Relaxed structures from a DFT study of interstitial Cr in Al7BN8 (Cm)

They can include metastable forms and reference structures, such as a clean host or a free molecule. Learned potentials proposed many of the starting structures, and made any amorphous part.

A periodic cell (Al42B6CrN48, charge +3, net moment 3 μB), relaxed in DD-RSH-CAM with forces of up to 0.15 eV/Å left:
97
Lattice="9.7657 0 0.0055 4.8829 -9.1373 0.0027 -0.0177 0 -10.5579" pbc="T T T"
N 3.084 -0.008 -10.553
Al 4.981 -6.132 -10.545
N 12.874 -6.125 -10.548
Al 9.708 -0.026 -10.534
N 8.057 -3.029 -10.428
Al 2.586 -1.609 -9.85
Al 7.33 -4.658 -9.729
Al 2.529 -4.625 -9.693
N 10.395 -4.532 -9.652
N 5.354 -1.558 -9.682
Al 7.178 -1.495 -9.703
N 5.475 -7.672 -9.621
Al 7.344 -7.67 -9.639
N 10.325 -7.574 -9.618
Al 12.223 -7.588 -9.637
N 5.468 -4.563 -9.637
N 10.353 -1.566 -9.585
Cr 8.993 -2.927 -8.568
N 8.169 -4.683 -8.036
N 2.962 -1.814 -8.036
Al 4.933 -7.562 -7.863
Al 10.074 -4.862 -7.853
Al 4.942 -4.602 -7.858
Al 4.832 -1.564 -7.894
Al 9.823 -7.699 -7.837
N 12.806 -7.556 -7.788
N 3.01 -4.861 -7.816
N 7.682 -1.73 -7.791
Al 1.148 -1.382 -7.805
N 7.914 -7.717 -7.719
N 10.383 -3.077 -7.091
B 12.266 -6.226 -6.963
N 5.57 -6.066 -6.996
Al 7.411 -6.002 -6.99
Al 2.538 -3.292 -6.994
N 5.607 -3.039 -6.959
N 5.482 -0.082 -7.01
Al 7.343 -0.021 -6.98
N 5.814 -8.96 -6.908
N 10.66 -6.266 -6.942
B 7.06 -2.709 -6.775
B 7.273 -8.624 -6.699
N 7.863 -9.03 -5.376
N 12.766 -6.115 -5.402
N 7.771 -2.973 -5.433
Al 9.765 -9.119 -5.264
Al 4.888 -6.083 -5.269
N 7.998 -6.04 -5.252
N 3.072 -3.046 -5.281
Al 9.701 -3.019 -5.339
N 7.973 0 -5.259
Al 4.95 -9.101 -5.221
Al 9.872 -6.116 -5.23
Al 4.933 -3.045 -5.195
Al 12.249 -7.641 -4.352
Al 2.466 -4.556 -4.388
N 5.477 -4.583 -4.352
Al 7.338 -4.563 -4.357
N 10.341 -4.524 -4.43
Al 2.458 -1.537 -4.397
N 10.346 -1.534 -4.42
N 5.476 -7.577 -4.327
N 10.372 -7.637 -4.335
Al 7.349 -7.498 -4.3
N 5.448 -1.487 -4.347
Al 7.322 -1.445 -4.313
Al 4.931 -7.639 -2.554
Al 9.834 -7.601 -2.567
Al 4.964 -4.575 -2.579
Al 9.817 -4.6 -2.647
N 3.038 -4.46 -2.574
N 3.028 -1.654 -2.563
Al 4.943 -1.534 -2.568
Al 9.823 -1.497 -2.633
N 12.783 -7.765 -2.507
N 7.91 -7.476 -2.507
N 7.915 -4.676 -2.515
N 7.91 -1.393 -2.497
N 10.608 -3.053 -1.878
B 2.485 -3.092 -1.842
N 10.577 -9.133 -1.728
B 12.198 -9.12 -1.721
N 5.699 -6.108 -1.728
B 7.323 -6.135 -1.718
N 10.418 -6.072 -1.724
Al 12.256 -6.101 -1.718
N 5.566 -3.054 -1.72
Al 7.4 -3.042 -1.687
N 0.636 -0.03 -1.698
Al 2.474 0.001 -1.732
N 2.969 -3.125 -0.27
N 7.851 -6.14 -0.172
Al 10.065 -3.061 -0.172
N 7.826 -0.007 -0.103
Al 9.852 -9.109 -0.003
Al 9.742 -6.087 -0.02
Al 4.866 -3.092 -0.047

A periodic cell (Al42B6CrN48, charge +2, net moment 2 μB), relaxed in DD-RSH-CAM with forces of up to 0.20 eV/Å left:
97
Lattice="9.7657 0 0.0055 4.8829 -9.1373 0.0027 -0.0177 0 -10.5579" pbc="T T T"
Al 5.012 -6.092 -10.552
Al 9.888 -9.136 -10.53
N 12.91 -6.088 -10.531
N 7.999 -3.062 -10.455
Al 9.881 -3.047 -10.507
Al 9.746 0 -10.547
Al 7.374 -7.697 -9.694
Al 2.482 -4.6 -9.675
Al 7.382 -4.63 -9.66
N 10.39 -4.602 -9.654
Al 2.469 -1.508 -9.659
N 5.497 -7.632 -9.633
N 10.379 -7.59 -9.634
Al 12.258 -7.566 -9.648
N 5.494 -4.54 -9.643
Al 7.348 -1.55 -9.617
N 5.475 -1.546 -9.615
N 10.35 -1.494 -9.614
N 7.957 -7.996 -7.859
Al 4.952 -7.606 -7.87
Al 9.877 -7.65 -7.872
N 8.012 -4.949 -7.94
Al 4.888 -4.607 -7.931
Al 9.846 -4.643 -7.887
Al 4.887 -1.448 -7.871
N 12.819 -7.442 -7.778
N 3.026 -4.697 -7.796
N 2.992 -1.461 -7.787
Al 9.841 -1.538 -7.838
N 7.895 -1.55 -7.73
Al 7.454 -6.497 -7.078
N 10.428 -9.13 -6.966
N 5.599 -6.063 -6.988
N 10.624 -6.119 -7
B 12.225 -6.095 -6.988
Al 2.449 -3.08 -6.977
N 10.366 -3.089 -7.003
B 2.455 -0.096 -7.03
N 0.811 -0.002 -7.006
Al 12.255 -9.019 -6.925
N 5.71 -2.9 -6.938
B 7.211 -2.461 -6.766
Cr 6.868 -4.451 -6.365
N 12.747 -6.062 -5.381
N 7.838 -2.901 -5.382
N 2.969 0.001 -5.402
Al 9.746 -9.102 -5.257
Al 4.86 -6.1 -5.26
Al 9.899 -6.072 -5.266
N 7.971 -6.041 -5.31
Al 9.767 -3.002 -5.276
Al 5.002 -9.118 -5.241
N 12.887 -9.091 -5.21
N 3.083 -3.039 -5.243
Al 4.916 -2.953 -5.172
N 5.496 -7.567 -4.352
Al 7.367 -7.583 -4.355
Al 2.451 -4.526 -4.351
N 5.598 -4.545 -4.441
N 10.36 -7.603 -4.348
Al 12.248 -7.608 -4.324
N 10.312 -4.518 -4.346
Al 2.469 -1.537 -4.347
N 10.36 -1.524 -4.341
N 5.474 -1.446 -4.31
Al 7.349 -1.392 -4.26
Al 7.481 -4.616 -4.146
Al 4.955 -7.624 -2.568
Al 9.848 -7.589 -2.563
Al 4.971 -4.544 -2.585
Al 9.847 -1.498 -2.551
N 12.807 -7.742 -2.493
N 7.926 -7.48 -2.531
Al 9.886 -4.564 -2.528
N 3.056 -4.448 -2.543
N 3.032 -1.655 -2.515
Al 4.945 -1.513 -2.536
N 7.928 -1.382 -2.459
N 7.97 -4.682 -2.41
N 5.723 -6.078 -1.755
N 5.55 -9.123 -1.703
N 10.601 -9.123 -1.716
B 12.225 -9.126 -1.68
B 7.356 -6.129 -1.685
N 10.451 -6.088 -1.707
Al 12.284 -6.092 -1.69
B 2.461 -3.016 -1.706
N 5.555 -3.04 -1.716
N 10.605 -3.027 -1.711
Al 2.501 -0.003 -1.71
Al 7.391 -3.021 -1.627
N 7.868 -6.148 -0.168
N 2.992 -3.047 -0.135
N 7.865 0 -0.09
Al 9.775 -6.099 -0.002
Al 4.886 -3.041 0
N 3.149 -0.037 0

A periodic cell (Al42B6CrN48, charge +1, net moment 3 μB), relaxed in DD-RSH-CAM with forces of up to 0.19 eV/Å left:
97
Lattice="9.7657 0 0.0055 4.8829 -9.1373 0.0027 -0.0177 0 -10.5579" pbc="T T T"
N 7.869 -9.135 -10.539
N 12.61 -9.134 -10.458
Al 4.974 -6.08 -10.544
N 12.861 -6.098 -10.544
Al 9.857 -3.052 -10.543
N 7.978 -3.033 -10.547
Al 9.712 -9.134 -10.399
N 5.435 -7.64 -9.667
Al 2.475 -4.582 -9.674
N 10.363 -4.591 -9.654
N 5.481 -4.54 -9.657
Al 7.359 -4.548 -9.671
N 10.318 -1.492 -9.666
Al 7.315 -7.628 -9.646
N 10.313 -7.58 -9.597
N 5.43 -1.551 -9.601
Al 2.432 -1.503 -9.648
Al 12.186 -7.512 -9.542
Al 7.303 -1.619 -9.545
Al 4.944 -7.593 -7.87
N 3.028 -4.678 -7.851
Al 4.945 -4.574 -7.885
Al 9.828 -4.561 -7.882
Al 9.828 -1.539 -7.869
N 7.894 -7.75 -7.813
Al 9.808 -7.613 -7.821
N 12.794 -7.465 -7.757
N 7.911 -4.452 -7.848
N 7.912 -1.667 -7.76
Al 4.927 -1.516 -7.823
N 3.013 -1.382 -7.815
N 5.695 -9.134 -7.048
B 7.342 -9.136 -7.028
N 10.439 -9.133 -6.986
Al 12.274 -9.134 -6.955
N 5.547 -6.078 -7.034
Al 7.38 -6.086 -7.005
N 10.586 -6.075 -7.02
B 12.23 -6.03 -7.019
N 5.7 -3.056 -7.022
B 7.345 -3.1 -7.022
N 10.427 -3.054 -7.032
Al 2.494 -3.046 -7.007
N 12.758 -5.995 -5.513
N 7.874 -3.136 -5.517
N 7.919 -9.136 -5.449
Al 5.065 -9.135 -5.284
Al 9.804 -9.133 -5.272
Al 4.898 -6.072 -5.321
N 8.046 -6.088 -5.289
Al 9.901 -6.066 -5.269
Al 5.018 -3.066 -5.27
Al 9.78 -3.062 -5.319
N 3.164 -3.044 -5.293
N 12.897 -9.135 -5.154
N 5.602 -7.573 -4.466
Al 12.259 -7.461 -4.513
Al 7.374 -1.671 -4.516
N 10.483 -1.56 -4.463
Al 7.449 -7.597 -4.435
N 5.512 -4.599 -4.353
Al 7.398 -4.633 -4.369
Al 2.514 -4.498 -4.372
Al 2.564 -1.537 -4.438
N 10.393 -7.621 -4.339
N 10.394 -4.534 -4.349
N 5.508 -1.508 -4.341
N 13.068 -7.172 -2.867
N 8.182 -1.957 -2.871
Cr 13.151 -9.133 -2.715
Al 5.159 -7.397 -2.704
Al 10.039 -1.736 -2.701
Al 9.808 -7.59 -2.563
Al 9.846 -4.612 -2.577
Al 4.963 -4.52 -2.581
Al 4.925 -1.542 -2.565
N 7.888 -7.534 -2.544
N 7.943 -4.804 -2.504
N 3.06 -4.329 -2.508
N 3.003 -1.605 -2.544
N 5.339 -9.136 -1.829
Al 7.304 -9.136 -1.729
B 7.367 -6.052 -1.697
N 10.453 -6.114 -1.713
N 5.777 -6.012 -1.703
Al 12.297 -5.976 -1.737
Al 7.416 -3.155 -1.741
B 2.486 -3.074 -1.704
N 10.66 -3.12 -1.702
N 5.571 -3.018 -1.716
N 10.46 -9.134 -1.563
B 11.875 -9.134 -1.165
N 7.878 -6.1 -0.128
N 2.996 -3.031 -0.129
Al 14.584 -9.135 -0.002
Al 9.767 -6.092 0.001
Al 4.885 -3.039 -0.002

A periodic cell (Al42B6CrN48, net moment 2 μB), relaxed in DD-RSH-CAM with forces of up to 0.22 eV/Å left:
97
Lattice="9.7657 0 0.0055 4.8829 -9.1373 0.0027 -0.0177 0 -10.5579" pbc="T T T"
N 7.884 -9.122 -10.469
Al 4.969 -6.078 -10.516
Al 9.726 -6.083 -10.524
N 12.837 -6.083 -10.514
Al 4.854 -3.022 -10.534
N 7.978 -3.041 -10.515
Al 9.859 -3.042 -10.502
Al 9.743 -9.123 -10.443
Al 14.621 -9.128 -10.444
N 12.78 -9.063 -10.18
N 5.47 -7.593 -9.594
Al 7.327 -7.613 -9.594
N 10.323 -7.571 -9.581
Al 2.466 -4.567 -9.62
N 10.354 -4.586 -9.615
N 5.464 -4.529 -9.626
Al 7.347 -4.547 -9.62
Al 7.331 -1.556 -9.564
Al 2.448 -1.495 -9.599
N 5.442 -1.531 -9.603
N 10.353 -1.518 -9.596
Al 12.209 -7.489 -9.44
N 7.885 -7.737 -7.758
Al 4.934 -7.574 -7.82
Al 9.793 -7.611 -7.803
N 3.013 -4.667 -7.791
Al 4.927 -4.565 -7.846
Al 9.814 -4.554 -7.84
N 7.897 -4.458 -7.805
Al 4.93 -1.505 -7.822
Al 9.801 -1.541 -7.828
N 3.013 -1.379 -7.766
N 12.782 -7.409 -7.676
N 7.883 -1.691 -7.741
N 5.678 -9.128 -7.01
B 7.318 -9.127 -6.988
N 10.415 -9.126 -6.967
Al 12.253 -9.124 -6.972
N 5.52 -6.063 -6.968
Al 7.355 -6.079 -6.959
N 10.558 -6.072 -6.981
B 7.327 -3.071 -6.995
Al 2.474 -3.035 -6.969
N 5.675 -3.045 -7
N 10.404 -3.048 -6.976
B 12.206 -6.064 -6.936
N 7.831 -3.104 -5.481
N 7.866 -9.121 -5.398
N 12.703 -6.038 -5.405
Al 5.002 -9.129 -5.256
Al 9.756 -9.121 -5.251
Al 4.838 -6.079 -5.262
N 3.12 -3.04 -5.251
Al 9.734 -3.041 -5.27
N 12.887 -9.133 -5.239
N 8.003 -6.087 -5.243
Al 9.875 -6.074 -5.231
Al 4.983 -3.057 -5.248
Al 7.339 -1.564 -4.532
N 5.5 -7.584 -4.387
Al 7.354 -7.579 -4.38
Al 12.241 -7.597 -4.368
Al 7.352 -4.614 -4.354
Al 2.514 -1.533 -4.399
N 10.426 -1.537 -4.405
N 10.347 -7.621 -4.323
N 5.471 -4.59 -4.331
Al 2.466 -4.507 -4.345
N 10.344 -4.523 -4.319
N 5.47 -1.505 -4.338
N 8.182 -2.115 -2.903
N 12.924 -7.238 -2.698
Al 9.702 -7.551 -2.573
Al 4.987 -7.542 -2.611
Al 9.793 -4.578 -2.551
Al 4.931 -4.534 -2.561
Al 10.06 -1.602 -2.616
Al 4.872 -1.508 -2.553
N 7.812 -7.48 -2.509
N 7.885 -4.826 -2.488
N 3.028 -4.297 -2.495
N 2.944 -1.615 -2.508
B 7.717 -0.976 -2.347
N 5.419 -9.136 -1.7
Al 7.332 -9.11 -1.658
N 10.216 -9.08 -1.666
N 5.696 -6.057 -1.7
B 7.304 -6.107 -1.721
N 10.407 -6.084 -1.689
Al 12.244 -5.87 -1.697
Al 7.354 -3.257 -1.654
N 10.615 -3.085 -1.679
B 2.453 -3.027 -1.699
N 5.537 -3.014 -1.704
Cr 12.124 -8.578 -1.44
N 7.853 -6.094 -0.095
N 2.983 -3.022 -0.099

A periodic cell (Al42B6CrN48, charge -1, net moment 1 μB), relaxed in DD-RSH-CAM with forces of up to 0.16 eV/Å left:
97
Lattice="9.7657 0 0.0055 4.8829 -9.1373 0.0027 -0.0177 0 -10.5579" pbc="T T T"
Al 4.874 -3.081 -10.517
Al 9.887 -3.068 -10.492
N 8.006 -3.043 -10.502
N 3.096 -0.035 -10.497
Al 4.987 -0.024 -10.501
Al 9.745 -0.026 -10.507
Al 4.891 -6.135 -10.429
Al 9.776 -6.112 -10.45
N 12.801 -6.119 -10.428
N 7.93 -6.17 -10.202
N 5.466 -7.681 -9.559
N 10.371 -7.647 -9.568
Al 12.229 -7.624 -9.568
Al 2.473 -4.61 -9.577
N 5.47 -4.577 -9.592
N 10.378 -4.587 -9.573
Al 7.361 -4.544 -9.578
N 5.485 -1.572 -9.607
Al 2.486 -1.541 -9.602
Al 7.367 -1.548 -9.61
N 10.375 -1.524 -9.591
Al 7.352 -7.743 -9.464
Al 9.831 -7.668 -7.8
Al 4.936 -7.639 -7.787
Al 4.951 -4.601 -7.812
Al 9.819 -4.567 -7.811
N 7.914 -1.644 -7.794
Al 9.83 -1.56 -7.817
Al 4.943 -1.539 -7.83
N 3.03 -1.442 -7.768
N 7.912 -7.831 -7.679
N 12.791 -7.511 -7.729
N 3.033 -4.728 -7.741
N 7.902 -4.418 -7.746
N 5.55 -6.118 -6.957
Al 7.388 -6.114 -6.967
N 10.582 -6.117 -6.987
B 12.224 -6.121 -6.957
N 5.686 -3.058 -6.991
B 7.346 -3.038 -6.989
N 0.811 -0.038 -6.963
Al 2.488 -3.076 -6.939
N 10.419 -3.063 -6.945
B 2.458 -0.044 -6.927
N 5.536 -0.041 -6.949
Al 7.372 -0.032 -6.935
N 7.841 -3.01 -5.5
N 12.772 -6.129 -5.373
N 2.958 -0.066 -5.394
Al 4.895 -6.125 -5.235
N 8.023 -6.104 -5.239
Al 9.906 -6.116 -5.23
N 3.137 -3.063 -5.226
Al 5.001 -3.051 -5.232
Al 9.741 -3.09 -5.226
Al 0.121 -0.042 -5.213
Al 4.86 -0.031 -5.239
N 8.015 -0.032 -5.218
Al 7.358 -4.535 -4.495
N 10.397 -7.663 -4.362
Al 12.254 -7.672 -4.351
Al 7.379 -7.637 -4.358
Al 2.549 -4.575 -4.352
N 10.466 -4.591 -4.376
N 5.485 -7.629 -4.312
N 5.486 -4.6 -4.338
Al 2.477 -1.599 -4.319
N 10.354 -1.592 -4.3
N 5.492 -1.52 -4.314
Al 7.379 -1.521 -4.318
N 8.263 -3.791 -2.991
N 8.038 -7.955 -2.673
Al 4.844 -7.722 -2.552
Al 9.881 -7.67 -2.579
Al 10.004 -4.536 -2.589
N 12.722 -7.763 -2.495
Al 4.982 -4.619 -2.521
N 3.022 -4.473 -2.482
N 3.041 -1.786 -2.477
Al 4.942 -1.561 -2.542
Al 9.793 -1.573 -2.527
B 7.781 -4.965 -2.361
N 7.887 -1.246 -2.449
B 12.2 -9.118 -1.711
N 10.407 -6.121 -1.664
B 2.482 -3.094 -1.693
N 5.545 -3.063 -1.68
N 10.651 -3.054 -1.661
Al 7.364 -2.854 -1.652
Al 2.488 -0.2 -1.681
N 0.649 -0.059 -1.677
N 5.702 -0.031 -1.684
N 5.32 -6.211 -1.644
Al 12.29 -6.12 -1.637
Cr 7.305 -6.479 -1.517
N 12.755 -9.134 -0.061
N 3.008 -3.084 -0.065

A periodic cell (Al42B6CrN48, charge -2, net moment 2 μB), relaxed in DD-RSH-CAM with forces of up to 0.19 eV/Å left:
97
Lattice="9.7657 0 0.0055 4.8829 -9.1373 0.0027 -0.0177 0 -10.5579" pbc="T T T"
Al 7.394 -4.612 -9.801
Al 7.394 -1.481 -9.8
Al 2.502 -4.587 -9.709
N 5.5 -4.563 -9.695
N 10.418 -4.583 -9.729
Al 2.503 -1.506 -9.71
N 5.5 -1.528 -9.694
N 10.419 -1.509 -9.728
N 5.486 -7.653 -9.647
Al 7.371 -7.672 -9.64
N 10.369 -7.576 -9.644
Al 12.254 -7.557 -9.638
N 8.078 -4.833 -8.115
N 8.079 -1.258 -8.116
Al 4.945 -7.604 -7.873
Al 9.828 -7.626 -7.87
N 2.983 -4.718 -7.857
Al 4.881 -4.614 -7.924
Al 9.904 -4.611 -7.94
Al 4.881 -1.478 -7.924
Al 9.905 -1.48 -7.939
N 2.983 -1.374 -7.857
N 7.915 -7.81 -7.799
N 12.797 -7.42 -7.795
Cr 7.381 -3.047 -7.207
N 5.334 -3.045 -7.127
N 5.727 -9.117 -7.035
Al 12.284 -9.1 -7.019
N 5.551 -6.085 -7.031
Al 7.401 -6.13 -7.023
N 10.609 -6.111 -7.033
B 12.224 -6.092 -7.044
Al 2.546 -3.047 -7.008
N 10.418 -3.046 -7.045
B 2.46 -0.002 -7.049
N 5.551 -0.007 -7.031
N 12.776 -6.071 -5.44
N 3.011 -0.021 -5.445
Al 9.777 -9.134 -5.311
N 12.913 -9.084 -5.266
Al 4.894 -6.096 -5.313
N 8.03 -6.144 -5.269
Al 9.907 -6.091 -5.29
N 3.147 -3.046 -5.261
Al 5.102 -3.046 -5.3
B 7.726 -3.045 -5.336
Al 0.141 0 -5.295
Al 9.854 -3.046 -5.235
N 5.521 -7.594 -4.394
Al 7.398 -7.643 -4.401
N 10.403 -7.635 -4.391
Al 12.279 -7.586 -4.398
N 10.452 -4.588 -4.384
Al 2.546 -4.538 -4.388
Al 2.545 -1.554 -4.388
N 10.451 -1.503 -4.384
N 5.466 -4.632 -4.341
N 5.465 -1.459 -4.341
Al 7.342 -4.777 -4.211
Al 7.342 -1.315 -4.212
N 8.161 -3.047 -3.971
N 12.817 -7.651 -2.566
Al 4.961 -7.626 -2.616
N 7.937 -7.58 -2.569
Al 9.845 -7.602 -2.614
Al 4.961 -4.572 -2.573
Al 9.806 -4.595 -2.634
Al 4.96 -1.519 -2.573
Al 9.807 -1.496 -2.634
N 3.051 -4.421 -2.526
N 3.049 -1.673 -2.526
N 7.903 -4.931 -2.416
N 7.904 -1.163 -2.416
Al 7.454 -3.046 -1.911
B 2.473 -3.047 -1.772
N 5.595 -3.045 -1.774
N 10.584 -3.046 -1.798
N 5.553 -9.136 -1.749
N 10.58 -9.095 -1.742
B 12.252 -9.06 -1.7
B 7.368 -6.171 -1.702
N 5.698 -6.133 -1.744
N 10.436 -6.092 -1.747
Al 12.268 -6.063 -1.723
Al 2.502 -0.03 -1.728
N 12.754 -9.036 -0.176
N 7.872 -6.194 -0.178
N 3.033 -3.047 -0.169
N 8.026 -3.046 -0.091
Al 4.885 -9.135 -0.035
Al 9.898 -9.111 -0.005
Al 5.015 -6.118 -0.007
Al 9.768 -6.095 -0.033
N 12.912 -6.087 0
Al 4.94 -3.045 -0.049
Al 9.906 -3.046 -0.045
N 3.146 -0.004 -0.005

A periodic cell (Al42B6CrN48, charge -3, net moment 3 μB), relaxed in DD-RSH-CAM with forces of up to 0.15 eV/Å left:
97
Lattice="9.7657 0 0.0055 4.8829 -9.1373 0.0027 -0.0177 0 -10.5579" pbc="T T T"
Al 7.396 -4.597 -9.787
Al 7.396 -1.495 -9.786
N 5.479 -7.659 -9.653
Al 2.499 -4.587 -9.704
N 5.502 -4.567 -9.704
N 10.413 -4.586 -9.74
Al 2.499 -1.505 -9.705
N 5.502 -1.524 -9.703
N 10.413 -1.505 -9.739
Al 7.365 -7.676 -9.642
N 10.363 -7.57 -9.65
Al 12.248 -7.554 -9.64
N 8.07 -4.8 -8.091
N 8.071 -1.291 -8.091
Al 4.946 -7.612 -7.877
Al 9.828 -7.617 -7.874
N 3.013 -4.74 -7.866
Al 4.905 -4.617 -7.93
Al 9.903 -4.592 -7.948
Al 4.906 -1.473 -7.93
Al 9.903 -1.498 -7.948
N 3.014 -1.352 -7.866
N 7.915 -7.803 -7.803
N 12.797 -7.428 -7.8
N 5.33 -3.045 -7.135
N 10.533 -3.046 -7.127
B 2.468 -0.002 -7.055
N 5.73 -9.126 -7.045
N 10.438 -9.133 -7.03
Al 12.288 -9.107 -7.015
N 5.556 -6.094 -7.033
Al 7.406 -6.123 -7.018
N 10.612 -6.102 -7.043
B 12.233 -6.091 -7.05
Al 2.622 -3.047 -7.026
Cr 7.406 -3.047 -7.016
N 12.777 -6.07 -5.444
Al 9.889 -3.046 -5.364
N 3.012 -0.023 -5.448
Al 9.775 -9.128 -5.311
N 12.907 -9.067 -5.262
N 8.025 -6.161 -5.265
Al 4.892 -6.101 -5.315
Al 9.901 -6.077 -5.296
N 3.176 -3.046 -5.263
Al 5.158 -3.045 -5.289
Al 0.135 -0.014 -5.301
B 7.872 -3.046 -5.199
Al 7.387 -7.651 -4.4
N 5.511 -7.604 -4.397
N 10.393 -7.625 -4.395
Al 12.269 -7.578 -4.396
N 10.459 -4.573 -4.409
Al 2.549 -4.529 -4.395
Al 2.548 -1.563 -4.395
N 10.457 -1.518 -4.408
N 5.455 -4.648 -4.332
N 5.453 -1.443 -4.332
Al 7.336 -4.766 -4.219
Al 7.335 -1.326 -4.219
N 8.141 -3.047 -3.759
Al 9.754 -4.556 -2.674
Al 9.755 -1.536 -2.674
Al 4.944 -7.64 -2.62
N 7.923 -7.61 -2.568
Al 9.828 -7.588 -2.618
N 12.804 -7.621 -2.565
Al 4.962 -4.579 -2.567
Al 4.96 -1.511 -2.567
N 3.051 -4.413 -2.525
N 3.049 -1.68 -2.525
N 7.874 -4.99 -2.41
N 7.874 -1.103 -2.41
Al 7.444 -3.046 -1.948
N 10.416 -6.068 -1.768
B 2.465 -3.047 -1.781
N 5.584 -3.045 -1.771
N 10.589 -3.046 -1.803
N 0.65 -0.023 -1.773
N 10.561 -9.072 -1.736
B 12.236 -9.034 -1.693
N 5.68 -6.155 -1.739
B 7.354 -6.197 -1.696
Al 12.248 -6.041 -1.728
Al 2.482 -0.052 -1.733
N 12.747 -9.032 -0.162
N 7.864 -6.199 -0.165
N 3.031 -3.047 -0.158
Al 9.761 -6.089 -0.051
N 8.024 -3.046 -0.11
Al 9.903 -3.046 -0.06
Al 9.761 -0.003 -0.051
Al 9.889 -9.107 -0.005
Al 5.006 -6.121 -0.009
N 12.901 -6.084 -0.004
Al 4.938 -3.045 -0.048
N 3.135 -0.007 -0.009

A periodic cell (Al42B6CrN48, charge -4, net moment 2 μB), relaxed in DD-RSH-CAM with forces of up to 0.11 eV/Å left:
97
Lattice="9.7657 0 0.0055 4.8829 -9.1373 0.0027 -0.0177 0 -10.5579" pbc="T T T"
N 7.963 -9.082 -10.533
N 7.942 -3.111 -10.518
Al 9.818 -3.054 -10.541
Al 2.453 -4.615 -9.764
N 5.326 -4.596 -9.787
Al 7.379 -1.495 -9.774
N 5.463 -7.628 -9.664
N 10.337 -7.606 -9.666
Al 12.217 -7.585 -9.719
N 10.337 -4.577 -9.653
N 5.467 -1.551 -9.67
N 10.347 -1.495 -9.698
Al 2.427 -1.446 -9.689
Al 7.371 -7.531 -9.589
Al 7.259 -4.744 -9.649
N 8.038 -1.318 -8.052
Al 4.802 -4.682 -7.996
Al 4.943 -7.593 -7.878
Al 9.751 -7.588 -7.889
N 12.785 -7.469 -7.894
N 2.922 -4.765 -7.931
Al 9.886 -1.505 -7.887
Al 4.743 -1.391 -7.942
N 2.907 -1.337 -7.858
Al 9.949 -4.562 -7.802
N 7.861 -7.876 -7.737
Cr 6.899 -2.95 -7.675
Al 7.435 -6.01 -7.181
B 12.219 -6.129 -7.109
N 4.988 -3.034 -7.149
N 5.68 -9.12 -7.015
N 10.403 -9.128 -7.042
Al 12.26 -9.074 -7.03
N 5.541 -6.069 -7.034
N 10.593 -6.141 -7.035
N 8.29 -4.215 -7.036
Al 2.665 -3.072 -6.997
N 10.558 -2.983 -6.974
B 2.417 -0.012 -7.044
B 7.822 -3.343 -6.062
N 12.756 -6.121 -5.656
N 3.009 -0.074 -5.401
N 8.004 -6.161 -5.276
Al 4.855 -6.101 -5.302
Al 9.888 -6.129 -5.286
Al 4.939 -3.068 -5.295
Al 0.109 -0.024 -5.282
Al 4.906 -0.013 -5.307
N 7.995 -0.006 -5.268
N 3.066 -3.125 -5.166
Al 10.037 -3.096 -5.185
N 8.163 -3.083 -4.735
Al 7.379 -7.653 -4.428
N 10.412 -7.665 -4.385
N 5.503 -7.626 -4.413
N 5.536 -4.581 -4.412
N 5.504 -1.532 -4.389
Al 12.33 -7.518 -4.337
Al 2.593 -4.754 -4.278
N 10.468 -4.657 -4.334
Al 2.521 -1.577 -4.333
N 10.43 -1.512 -4.32
Al 7.382 -1.443 -4.257
Al 7.388 -4.765 -4.23
Al 4.862 -7.592 -2.661
Al 9.861 -7.625 -2.612
N 7.939 -7.529 -2.598
Al 4.843 -4.624 -2.641
Al 9.875 -4.61 -2.581
Al 4.937 -1.562 -2.599
Al 9.819 -1.495 -2.568
N 12.744 -7.964 -2.478
N 7.937 -4.785 -2.473
N 3.031 -1.589 -2.495
N 2.976 -4.23 -2.401
N 7.903 -1.43 -2.443
Al 12.313 -6.115 -1.929
N 5.707 -6.122 -1.805
B 7.361 -6.128 -1.762
N 5.526 -3.089 -1.774
N 5.523 -9.099 -1.745
Al 7.362 -9.083 -1.715
N 10.439 -6.122 -1.724
Al 7.362 -3.126 -1.707
B 2.448 -2.986 -1.705
N 10.531 -3.023 -1.732
B 7.362 -0.056 -1.721
N 5.659 -0.046 -1.748
N 7.834 -6.151 -0.306
N 12.738 -9.131 -0.179
Al 4.943 -6.141 -0.09
N 12.842 -6.126 -0.104
Al 4.841 -3.054 -0.063
N 2.951 -2.982 -0.111
Al 4.873 -9.118 -0.029
Al 9.848 -9.133 -0.012
Al 9.716 -6.089 -0.005
